Mn2Ta Laves phase | OFR2 | spin magnetic moment of Ta 0.05 μB | spin magnetic moment of Mn 1.19 μB
C15 TaV2 (Fd-3m) | rVV10 | spin magnetic moment of Ta 0.00 μB | spin magnetic moment of V 0.00 μB
C14 Fe2Ta | optB88-vdW | spin magnetic moment of Ta 0.09 μB | spin magnetic moment of Fe 1.14 μB
monoclinic TaCl3 (C2/m) | AM05 (remark: it relaxed far from the starting structure) | spin magnetic moment of Ta 0.00 μB